First-principles data

- monoclinic zirconia, Mn incorporated on the Zr sublattice, in its lowest form at each charge: HSE (remark: the supercell may bias an open shell's anisotropy; not checked against measurements) lowest diagonal component of the elastic dipole tensor in its principal axes, for charge state -1 and a Fermi level at the valence band edge (positive if it swells the crystal) -6.6 eV, intermediate principal double-force moment of the defect (elastic dipole, positive = expansive), charge -1, Fermi level at the top of the valence band 0.0 eV, largest elastic dipole eigenvalue at charge -1, Fermi energy at the valence-band maximum (positive if the lattice expands) 1.3 eV
- β-silicon nitride (space group P63/m), O incorporated on the N sublattice complexed with an O interstitial defect, in its lowest form at each charge: DD-r2SCAN (remark: the supercell may bias an open shell's anisotropy; not checked against measurements) minimum principal component of the elastic dipole tensor for q = 0 (positive = expansive) -0.9 eV, P2 (q = 0), elastic dipole tensor eigenvalue with P1 ≤ P2 ≤ P3 (positive for expansion) 6.2 eV, P1 in the 0 charge state (elastic dipole principal values ordered P1 ≥ P2 ≥ P3, positive for dilatation of the crystal) 8.6 eV
- α-quartz silica (space group P3221), As incorporated on the O sublattice, in its lowest form at each charge: HSE (remark: not checked against measurements) lowest diagonal component of the elastic dipole tensor in its principal axes, for charge state -1 and a Fermi level at the valence band edge (positive if it swells the crystal) 1.6 eV, intermediate principal double-force moment of the defect (elastic dipole, positive = expansive), charge -1, Fermi level at the top of the valence band 6.6 eV, largest elastic dipole eigenvalue at charge -1, Fermi energy at the valence-band maximum (positive if the lattice expands) 13.9 eV
- gallium nitride (GaN), N interstitial, in its lowest form at each charge: HSE (remark: not checked against measurements) minimum principal component of the elastic dipole tensor for q = 0 (positive = expansive) 10.4 eV, P2 (q = 0), elastic dipole tensor eigenvalue with P1 ≤ P2 ≤ P3 (positive for expansion) 12.0 eV, P1 in the 0 charge state (elastic dipole principal values ordered P1 ≥ P2 ≥ P3, positive for dilatation of the crystal) 22.5 eV
- wurtzite AlN (space group P63mc), B on Al's site next to Li on Al's site, in its lowest form at each charge: r²SCAN (remark: not checked against measurements) minimum principal component of the elastic dipole tensor for q = 0 (positive = expansive) -11.2 eV, P2 (q = 0), elastic dipole tensor eigenvalue with P1 ≤ P2 ≤ P3 (positive for expansion) -7.9 eV, P1 in the 0 charge state (elastic dipole principal values ordered P1 ≥ P2 ≥ P3, positive for dilatation of the crystal) -4.7 eV
- monoclinic gallium oxide, Li incorporated on the Ga sublattice complexed with Li incorporated on the Ga sublattice, in its lowest form at each charge: r²SCAN (remark: the supercell may bias an open shell's anisotropy; not checked against measurements) lowest diagonal component of the elastic dipole tensor in its principal axes, for charge state -1 and a Fermi level at the valence band edge (positive if it swells the crystal) -3.1 eV, intermediate principal double-force moment of the defect (elastic dipole, positive = expansive), charge -1, Fermi level at the top of the valence band 4.5 eV, largest elastic dipole eigenvalue at charge -1, Fermi energy at the valence-band maximum (positive if the lattice expands) 15.1 eV
- IGZO (InGaZnO4) (space group P2/m), W incorporated on the Ga sublattice, with its cations ordered, in its lowest form at each charge: r²SCAN (remark: the supercell may bias an open shell's anisotropy; not checked against measurements) lowest diagonal component of the elastic dipole tensor in its principal axes, for charge state +1 and a Fermi level at the valence band edge (positive if it swells the crystal) 6.9 eV, intermediate principal double-force moment of the defect (elastic dipole, positive = expansive), charge +1, Fermi level at the top of the valence band 7.2 eV, largest elastic dipole eigenvalue at charge +1, Fermi energy at the valence-band maximum (positive if the lattice expands) 13.7 eV
- hafnon (hafnium silicate), P incorporated on the Si sublattice complexed with a H interstitial defect, in its lowest form at each charge: r²SCAN (remark: not checked against measurements) minimum principal component of the elastic dipole tensor for q = 0 (positive = expansive) -3.9 eV, P2 (q = 0), elastic dipole tensor eigenvalue with P1 ≤ P2 ≤ P3 (positive for expansion) 0.7 eV, P1 in the 0 charge state (elastic dipole principal values ordered P1 ≥ P2 ≥ P3, positive for dilatation of the crystal) 4.2 eV
- sapphire (alumina), Mo interstitial defect, in its lowest form at each charge: r²SCAN (remark: the supercell may bias an open shell's anisotropy; not checked against measurements) lowest diagonal component of the elastic dipole tensor in its principal axes, for charge state +1 and a Fermi level at the valence band edge (positive if it swells the crystal) 24.7 eV, intermediate principal double-force moment of the defect (elastic dipole, positive = expansive), charge +1, Fermi level at the top of the valence band 27.3 eV, largest elastic dipole eigenvalue at charge +1, Fermi energy at the valence-band maximum (positive if the lattice expands) 36.6 eV
- m-hafnium oxide, F incorporated on the O sublattice, in its lowest form at each charge: HSEsol (remark: not checked against measurements) lowest diagonal component of the elastic dipole tensor in its principal axes, for charge state +1 and a Fermi level at the valence band edge (positive if it swells the crystal) -3.8 eV, intermediate principal double-force moment of the defect (elastic dipole, positive = expansive), charge +1, Fermi level at the top of the valence band 0.6 eV, largest elastic dipole eigenvalue at charge +1, Fermi energy at the valence-band maximum (positive if the lattice expands) 3.0 eV
- carbon (C) (space group Fd-3m), Ni on a lattice site, in its lowest form at each charge: HSE (remark: the spin is unsure) minimum principal component of the elastic dipole tensor for q = 0 (positive = expansive) 14.2 eV, P2 (q = 0), elastic dipole tensor eigenvalue with P1 ≤ P2 ≤ P3 (positive for expansion) 28.3 eV, P1 in the 0 charge state (elastic dipole principal values ordered P1 ≥ P2 ≥ P3, positive for dilatation of the crystal) 28.3 eV
- silicon (Si), As interstitial defect, in the lowest form on its migration path: HSE (remark: the same calculation in r2SCAN missed its lab check) lowest diagonal component of the elastic dipole tensor in its principal axes, for charge state -1 and a Fermi level at the valence band edge (positive if it swells the crystal) 3.0 eV, intermediate principal double-force moment of the defect (elastic dipole, positive = expansive), charge -1, Fermi level at the top of the valence band 6.0 eV, largest elastic dipole eigenvalue at charge -1, Fermi energy at the valence-band maximum (positive if the lattice expands) 24.0 eV
- 4H-silicon carbide (space group P63mc), P interstitial defect, in the lowest form on its migration path: DD-r2SCAN (remark: a rival form or path lies close; not checked against measurements) lowest diagonal component of the elastic dipole tensor in its principal axes, for charge state -1 and a Fermi level at the valence band edge (positive if it swells the crystal) 25.1 eV, intermediate principal double-force moment of the defect (elastic dipole, positive = expansive), charge -1, Fermi level at the top of the valence band 35.0 eV, largest elastic dipole eigenvalue at charge -1, Fermi energy at the valence-band maximum (positive if the lattice expands) 41.8 eV
- zinc oxide (ZnO), N incorporated on the O sublattice complexed with a missing O atom, in its lowest form at each charge: HSE (remark: not checked against measurements) lowest diagonal component of the elastic dipole tensor in its principal axes, for charge state +1 and a Fermi level at the valence band edge (positive if it swells the crystal) 9.5 eV, intermediate principal double-force moment of the defect (elastic dipole, positive = expansive), charge +1, Fermi level at the top of the valence band 12.0 eV, largest elastic dipole eigenvalue at charge +1, Fermi energy at the valence-band maximum (positive if the lattice expands) 13.0 eV
- cassiterite (tin dioxide), Ga incorporated on the Sn sublattice, in its lowest form at each charge: r²SCAN (remark: not checked against measurements) lowest diagonal component of the elastic dipole tensor in its principal axes, for charge state -1 and a Fermi level at the valence band edge (positive if it swells the crystal) -8.1 eV, intermediate principal double-force moment of the defect (elastic dipole, positive = expansive), charge -1, Fermi level at the top of the valence band -5.4 eV, largest elastic dipole eigenvalue at charge -1, Fermi energy at the valence-band maximum (positive if the lattice expands) -3.8 eV
- bixbyite In2O3 (space group Ia-3), Na on In's site, in its lowest form at each charge: r²SCAN (remark: not checked against measurements) minimum principal component of the elastic dipole tensor for q = 0 (positive = expansive) -4.0 eV, P2 (q = 0), elastic dipole tensor eigenvalue with P1 ≤ P2 ≤ P3 (positive for expansion) 2.7 eV, P1 in the 0 charge state (elastic dipole principal values ordered P1 ≥ P2 ≥ P3, positive for dilatation of the crystal) 8.3 eV
- c-boron nitride, C incorporated on the B sublattice complexed with a missing B atom, in its lowest form at each charge: r²SCAN (remark: not checked against measurements) lowest diagonal component of the elastic dipole tensor in its principal axes, for charge state -1 and a Fermi level at the valence band edge (positive if it swells the crystal) -5.4 eV, intermediate principal double-force moment of the defect (elastic dipole, positive = expansive), charge -1, Fermi level at the top of the valence band 3.0 eV, largest elastic dipole eigenvalue at charge -1, Fermi energy at the valence-band maximum (positive if the lattice expands) 4.8 eV
- HfZrO4 (space group Pc), interstitial Pt, an ordered alloy, in the lowest form on its migration path: HSE (remark: a rival form or path lies close; not checked against measurements) lowest diagonal component of the elastic dipole tensor in its principal axes, for charge state +2 and a Fermi level at the valence band edge (positive if it swells the crystal) 20.7 eV, intermediate principal double-force moment of the defect (elastic dipole, positive = expansive), charge +2, Fermi level at the top of the valence band 23.6 eV, largest elastic dipole eigenvalue at charge +2, Fermi energy at the valence-band maximum (positive if the lattice expands) 43.8 eV
- MnP-type nickel monosilicide (space group Pnma), Sb incorporated on the Si sublattice: RPBE (remark: not checked against measurements) P_min, lowest principal value of the elastic dipole tensor Pij (P > 0 for expansion) 9.3 eV, median of the three elastic dipole tensor eigenvalues (positive when the crystal tends to expand) 11.9 eV, largest principal value of the elastic dipole tensor (positive for lattice expansion) 12.1 eV
- CuAu-type In0.5Ga0.5As, Ru incorporated on the Ga sublattice, an ordered alloy, in its lowest form at each charge: r²SCAN (remark: not checked against measurements) minimum principal component of the elastic dipole tensor for q = 0 (positive = expansive) -4.0 eV, P2 (q = 0), elastic dipole tensor eigenvalue with P1 ≤ P2 ≤ P3 (positive for expansion) -3.1 eV, P1 in the 0 charge state (elastic dipole principal values ordered P1 ≥ P2 ≥ P3, positive for dilatation of the crystal) 2.3 eV
- FeSi-type cobalt monosilicide, Pt incorporated on the Co sublattice: RPBE (remark: a doubtful electronic state; not checked against measurements) P_min, lowest principal value of the elastic dipole tensor Pij (P > 0 for expansion) 8.8 eV, median of the three elastic dipole tensor eigenvalues (positive when the crystal tends to expand) 8.8 eV, largest principal value of the elastic dipole tensor (positive for lattice expansion) 10.6 eV
- tetragonal germanium dioxide, N incorporated on the O sublattice complexed with a missing O atom, in the lowest form on its migration path: r²SCAN (remark: a rival form or path lies close; not checked against measurements) lowest diagonal component of the elastic dipole tensor in its principal axes, for charge state +1 and a Fermi level at the valence band edge (positive if it swells the crystal) 0.5 eV, intermediate principal double-force moment of the defect (elastic dipole, positive = expansive), charge +1, Fermi level at the top of the valence band 6.9 eV, largest elastic dipole eigenvalue at charge +1, Fermi energy at the valence-band maximum (positive if the lattice expands) 10.1 eV
- ruthenium (Ru), Pt on a lattice site: GGA-PBEsol (remark: this method missed its lab check) P_min, lowest principal value of the elastic dipole tensor Pij (P > 0 for expansion) 3.0 eV, median of the three elastic dipole tensor eigenvalues (positive when the crystal tends to expand) 3.0 eV, largest principal value of the elastic dipole tensor (positive for lattice expansion) 3.9 eV
- theta-tantalum nitride, Ti incorporated on the Ta sublattice: r²SCAN (remark: a doubtful electronic state; not checked against measurements) P_min, lowest principal value of the elastic dipole tensor Pij (P > 0 for expansion) -5.6 eV, median of the three elastic dipole tensor eigenvalues (positive when the crystal tends to expand) -2.8 eV, largest principal value of the elastic dipole tensor (positive for lattice expansion) -2.8 eV
- hexagonal lanthanum oxide, C incorporated on the O sublattice, in its lowest form at each charge: DD-r2SCAN (remark: the supercell may bias an open shell's anisotropy; not checked against measurements) minimum principal component of the elastic dipole tensor for q = 0 (positive = expansive) 4.6 eV, P2 (q = 0), elastic dipole tensor eigenvalue with P1 ≤ P2 ≤ P3 (positive for expansion) 5.6 eV, P1 in the 0 charge state (elastic dipole principal values ordered P1 ≥ P2 ≥ P3, positive for dilatation of the crystal) 8.1 eV